First-principles data

At the HSE06 on r2SCAN geometries level, an O atom (of a hydroxyl; neighbours In at 2.18 Å (which has 5 O), In at 2.22 Å (4 O), In at 2.59 Å (6 O); H at 0.991 Å; 0.99 Å from the defect) at an O vacancy holding two H (charge +2; as one H on metal and a hydroxyl; the missing O was bonded to 4 In; nearest metals In at 1.9 Å, In at 2.4 Å, In at 2.5 Å, In at 2.9 Å and Zn at 3.5 Å) in amorphous ternary oxide containing indium and zinc in a mole ratio of 2 to 1 (remark: such values missed their lab check; a learned potential made the glass) shows a ¹⁷O quadrupole coupling constant (C_Q) of -4.13 MHz and a η_Q of 0.87.
According to B3LYP-D4/C-PCM, the first intermediate of aqueous Si-N bond cleavage by H2O, assisted by NH3, in Si(NH2)(OH)2-N(SiH3)2 (silicon nitride cluster model) (3 further explicit waters, etchant at 1 mol/L, associative path; at this point: adduct) has a Si–N distance to the leaving group of 1.776 Å.
At the DD-PBE0 on HSE06 geometries level, Ag(i) in β-trisilicon tetranitride (charge 0, spin 1/2, about C3h symmetry) shows a total silver spin population of 0.43 electrons, a total nitrogen spin population of 0.46 electrons and a total silicon spin population of 0.11 electrons.
According to r2SCAN+rVV10, the reaction Sn-O-H* + ZnEt2 → Sn-O-ZnEt* + C2H6 (next cycle's ligand exchange; following O-H* + SnCl4 → O-SnCl3* + HCl and then O-SnCl3* + H2O → O-SnCl2(OH)* + HCl and then O-SnCl2(OH)* + H2O → O-SnCl(OH)2* + HCl and then O-SnCl(OH)2* + H2O → O-Sn(OH)3* + HCl; the grafted Sn is bonded to one O and one OH of the surface) on (101) surface of α-cristobalite SiO2 with 4.9 Q³ silanols per nm² (1.63 nm² cell) (remark: the starting surface has a lower form) has a post-reaction HOMO level of the slab relative to E_vac (any gaseous by-product removed) of -6.42 eV, an E_LUMO of the reacted slab vs. vacuum (any gas-phase product removed) of -2.73 eV and a Δμ_⊥ per cell after the step vs. the surface before it (positive outward, any gas product removed) of 0.15 e Å.
According to ωB97X-D3(BJ), the pre-reaction complex of the gas-phase protolysis In(CH3O)2Cl + CH3OH → In(CH3O)3 + HCl (singlet) has a H-Cl bond distance (bond that forms during the reaction) of 4.22 Å and a Mayer bond order of the H–Cl bond formed in the reaction of 0.00.
At the LAK ΔSCF on r2SCAN geometries level, an O atom (neighbours Ga at 1.82 Å (which has 4 O), Ga at 2.05 Å (5 O), In at 2.19 Å (5 O); 2.48 Å from the defect) at an O vacancy with one H 3.3 Å away (charge -1; as H on metal; the missing O was bonded to 1 In and 2 Ga; the metals nearest to the vacant site are In at 1.5 Å, Ga at 1.7 Å, Ga at 2.7 Å, Ga at 3.5 Å and In at 3.7 Å) in amorphous ternary oxide containing indium and gallium in a mole ratio of 1 to 1 (remark: not checked against measurements; a learned potential made the glass; metals trap two of the electrons, and in HSE06 such forms are almost never as stable as charge +1; without the cell's charged background, about 0.2 eV higher per unit of positive charge) shows an O 1s core-level binding energy shift relative to the O average in the defect-free film of -0.59 eV.
At the r2SCAN+rVV10 level, one N2 molecule in amorphous InGaZnO4 (at one cell's lowest site, centred 2.12 Å from the nearest atom of the undisturbed glass, closest contact N to Zn 2.06 Å) (remark: not checked against measurements; a learned potential made the glass; bonds of the glass change) shows a binding energy of the dissolved species in the host (free gas as zero, negative if bound) of 1.01 eV and a zero-point energy correction to the solution energy of 0.07 eV.
According to r2SCAN+rVV10 on rev-vdW-DF2 geometries, an ordered monolayer of the alkene C10H20 (Ge-H* + R-CH=CH2 → Ge-CH2CH2R*, R = octyl) on H-passivated Ge(111) surface with one H per top-layer Ge (3.61 molecules per nm², 1 per cell) (remark: this kind of calculation missed its lab check; such changes were mostly too negative) has a work function shift relative to the uncoated surface, from the vacuum potential step in the absence of band bending of -0.71 eV.
According to HSE06 on r2SCAN geometries, a Ga atom (bonded to 4 O at 1.80 to 1.94 Å) (the higher in coupling of 2 such) in amorphous ternary oxide containing indium and gallium in a mole ratio of 1 to 2 (defect-free, quenched sample 3) (remark: such values missed their lab check; a learned potential made the glass) has a ⁷¹Ga quadrupolar coupling constant C_Q of 23.5 MHz.
At the r2SCAN level, the C_Si–H complex near the interface between SiO2 and the polar faces of 4H-SiC (6.4 Å into the 4H-SiC from interface 2, the C face, (000-1), of 4H-SiC against SiO2) (remark: one site in one model; shallow levels aren't counted; the passivant doesn't stay bonded at the defect) shows a thermodynamically stable charge state with E_F at the 4H-SiC valence band maximum of 1 e and a stable charge state for E_F at the 4H-SiC conduction band minimum of -1 e.
According to PBEsol ΔSCF on r2SCAN+rVV10 geometries, an O atom (bonded to H, and to Ta of the surface) of intact adsorbed OH on clean c-TaN(100) with a distorted structure (coverage 0.65 per nm²) (remark: not checked against measurements; the thin slab distorts; the surface is metastable, as it has a lower form; the slab is probably too thin, so it may be 0.4 eV off) has an O 1s BE shift from O with 2 bonded H neighbors in H2O vapor (WF of the adsorbate-free surface added) of -5.02 eV.
According to r2SCAN molecular dynamics, the recoil ejection of HfCl from the surface of m-HfO2(001), bare and reconstructed, then with O replaced by 2 Cl at 2.8 per nm² (kick along the outward normal to the group HfCl as a whole, which has 3 Hf-O and 1 Hf-Cl bonds to the surface and whose Hf lies 2.27 Å below the highest atom, 1.06 nm² cell at 0 K, one trajectory after a recoil of 12.06 eV, the departing fragment being the kicked atoms with any ligands that hung on them, less any that have broken away) (remark: may be off, as the trajectory didn't conserve energy well) has a retarding force on the leaving fragment at 238 fs of -0.06 eV/Å.
At the RPBE//r2SCAN+rVV10 level, the reaction GeH3* → GeH2* + H* (decomposition of an adsorbed fragment; the group's H moves to a surface Si atom that is three or more bonds from its site, and its Ge atom bonds to a surface Si atom that is bonded to its site) at the two atoms of one dimer (Si-GeH3 and Si-H) on otherwise clean silicon(001)-2×1, strained by −1.5% in-plane (2.29 nm² cell) (remark: not checked against measurements) shows a reaction energy to the product, at the best site found of -0.86 eV.
According to r2SCAN+rVV10, wurtzite-structure AlN containing 8.33 at.% zinc and 8.33 at.% zirconium relative to total cations ((0001) film at 0% biaxial strain, one quasi-random Al40Zn4Zr4N48 cell, uniform polarization reversal through the layered hexagonal structure) has a mean distance moved by the anions relative to the cations of 1.144 Å and an average dynamical charge per anion along the switching path of -2.97 e.
According to r2SCAN, a Ga atom (bonded to 4 O; 3.25 Å from the defect) at an O vacancy holding two H (charge 0; as two H on metals; the missing O was bonded to 3 Ga; nearest metals Ga at 1.9 Å, Ga at 1.9 Å, Ga at 2.1 Å, Ga at 3.1 Å and Ga at 3.6 Å) in amorphous ternary oxide containing indium and gallium in a mole ratio of 1 to 5 (remark: such values missed their lab check; a learned potential made the glass) has a ⁷¹Ga quadrupolar coupling constant C_Q of -16.5 MHz and a η_Q of 0.47.
At the detailed balance with unit sticking on optB88-vdW//rev-vdW-DF2 level, the SiI3OCH(CH3)2 adsorbate on the Si/Ti-terminated Ti5Si3(0001) facet (remark: the same calculation in rev-vdW-DF2 missed its lab check on binding energies; the program warned about an electronic state; an adsorbate has partly split) shows a log10 of the rate constant for desorption in s⁻¹ at 200 °C of -16.5, a log10 of the rate constant for desorption in s⁻¹ at 300 °C of -10.4 and a log10 of the rate constant for desorption in s⁻¹ at 400 °C of -6.1.
According to r2SCAN, an O atom (bonded to 2 In, 1 Ga and 1 Zn at 1.84 to 2.36 Å) in amorphous mixed oxide of indium, gallium and zinc in the atomic proportions 2:1:3 (defect-free, quenched sample 5) (remark: such values missed their lab check; a learned potential made the glass) has a ¹⁷O quadrupole coupling constant (C_Q) of 2.32 MHz and a η_Q of 0.68.
According to r2SCAN+rVV10, antipolar orthorhombic (Pbca) ZrO2 with Ca on 6.25% of the cation sites and Nb on 12.5% of the cation sites (stress-free, one quasi-random Zr26Nb4Ca2O64 cell) (remark: not checked against measurements) has a shortest cell edge in the pseudocubic setting of 5.025 Å, a second-longest pseudocubic lattice parameter of 5.085 Å and a longest pseudocubic axis of 5.256 Å.
According to G0W0@ωB97X-D3(BJ)//ωB97X-D3(BJ), gaseous Rh(Me-amd)(CO) (name: carbonyl(N,N'-dimethylacetamidinato)rhodium) (remark: not checked against measurements) has a binding energy of occupied level 7 counted down from the HOMO, degenerate levels counted once of 12.0 eV, a binding energy of occupied level 8 counted down from the HOMO, degenerate levels counted once of 13.7 eV, a binding energy of occupied level 9 counted down from the HOMO, degenerate levels counted once of 14.2 eV, a binding energy of occupied level 10 counted down from the HOMO, degenerate levels counted once of 14.5 eV, a binding energy of occupied level 11 counted down from the HOMO, degenerate levels counted once of 14.9 eV and a binding energy of occupied level 12 counted down from the HOMO, degenerate levels counted once of 15.0 eV.
At the rev-vdW-DF2 level, the band of the bend of OH bonded to two Al (the higher in wavenumber of 2 such; 2 modes per cell) at the reacting site before the step O-SiMe3* + TiCl4 → O-TiCl3* + SiMe3Cl (earlier: SiMe3(NMe2) binds at O-H and loses NMe2 as HNMe2) on α-Al2O3(0001) (hydroxylated, bridging OH: 15.3 nm⁻²) (1.4 nm² cell) (remark: such values missed their lab check in r2SCAN+rVV10) shows an intensity-weighted centroid of the harmonic frequencies of 958 cm-1.
According to PBE0-D3(BJ)//ωB97X-D3(BJ), the pre-reaction complex of the gas-phase protolysis Ti(CH3O)I3 + CH3OH → Ti(CH3O)2I2 + HI (singlet) (remark: not checked against measurements) has a H(298 K) − ΣH(free reactants, 298 K) of -55.4 kJ mol⁻¹.
According to r2SCAN on HSE06 geometries, the (V(Ga)–H(i)) defect complex in 3C-gallium monophosphide (charge 0, spin 1, about C3v symmetry, nucleus: Ga with 4 P at 2.34 to 2.37 Å, 2.34 Å from the atom with the most spin, mean of 3 alike) (remark: the isotropic part lacks core polarization; in a test radical the isotropic part was over 25% off the all-electron value) has a gallium-69 contact hyperfine constant of -22.2 MHz and an anisotropic part (A∥ − a_iso)/2 of the ⁶⁹Ga hyperfine interaction of -0.73 MHz.
According to TASK, a Ga vacancy with added 3 H near the interface of Al2O3 on GaN(0001) (0.8 Å into the GaN from interface 1, the Ga face, (0001), of GaN against Al2O3) (remark: one site in one model; a metastable level in HSE06; the defect moves or rebonds away from this site; includes a wider rearrangement of the stack; an unsure charge correction; its depth differs with its charge; the same calculation in HSE06 missed its lab check) has a defect transition level (+5/+4) above E_V of GaN of 0.04 eV.
According to DD-PBE0 on HSE06 geometries, the (Mo(In)–Si(In)) defect complex in cubic indium sesquioxide (charge +2, spin 1, on the In site with 6 O at a mean 2.19 Å and the In site with 6 O at a mean 2.19 Å, about C1 symmetry, nucleus: In with 6 O at 2.11 to 2.35 Å, 3.42 Å from the atom with the most spin) has a quadrupolar coupling constant C_Q of ¹¹⁵In of 218 MHz and a spin-up minus spin-down electron count in the atom's Voronoi cell of 0.007 electrons.